DFT results

- RbCaCO₃F(112̄0) surface [P6̄m2, #187], 10.2 Å slab: GAM (remark: doubtful: it includes the strain energy of another functional's geometry) specific surface energy 0.4 J m-2
- In₃GaPSb₃(112̄0) surface [R3m, #160], 8.8 Å slab: HSE06 (remark: doubtful: it includes the strain energy of another functional's geometry) specific surface energy 0.4 J m-2
- FePdSb4 [P21/c], (010) surface, 6.4 Å film: WC (remark: doubtful: it includes the strain energy of another functional's geometry) specific surface energy 0.8 J m-2
- FeRhNi₂(100) surface [I4/mmm, #139], 7.1 Å slab: PET-OMat-S (machine-learned potential) specific surface energy 2.3 J m-2
- Cr₂MnZnF₈(100) surface [C2/m, #12], 6.8 Å slab: r²SCAN (remark: not the ground state) specific surface energy 0.6 J m-2
- BaRhB(101) surface [P4/nmm, #129], 10.8 Å slab: PBEsol specific surface energy 1.0 J m-2
- Mo₆Ag(010) surface [Fmmm, #69], 6.6 Å slab: BEEF-vdW (remark: doubtful: it includes the strain energy of another functional's geometry) specific surface energy 2.5 J m-2
- CeCoGe₃(100) surface [I4mm, #107], 4.3 Å slab: PET-OMat-S (machine-learned potential) specific surface energy 0.9 J m-2
- Sc4Co2Au [R-3m], (0001) surface, 21.3 Å film: WC (remark: doubtful: it includes the strain energy of another functional's geometry) specific surface energy 1.3 J m-2
- ScSH(112̄0) surface [P6̄m2, #187], 8.7 Å slab: PBEsol specific surface energy 1.4 J m-2
- CaLaZn(110) surface [I4mm, #107], 12.7 Å slab: r²SCAN+SOC (remark: doubtful: it includes the strain energy of another functional's geometry) specific surface energy 0.7 J m-2
- TiPtCuAl(110) surface [F4̄3m, #216], 4.3 Å slab: r²SCAN specific surface energy 1.8 J m-2
- ThPtIn [P-62m], (10-10) surface, 19.5 Å film: N12 (remark: doubtful: it includes the strain energy of another functional's geometry) specific surface energy 1.6 J m-2
- BaRh₂Zn₂(100) surface [I4/mmm, #139], 9.0 Å slab: HISS (remark: doubtful: it includes the strain energy of another functional's geometry) specific surface energy 1.1 J m-2
- ScInAl₂N₄(010) surface [C2/m, #12], 4.6 Å slab: r²SCAN specific surface energy 2.7 J m-2
- ScMnGe(100) surface [P4/nmm, #129], 9.5 Å slab: PBEsol specific surface energy 1.9 J m-2